DFT results

Task: estimate the PBEsol result for isolated zirconium in 2-nm-thick HfO$_{2}$ atop 1.6-nm-thick SiO$_{2}$.
Answer: EOT 2.05 nm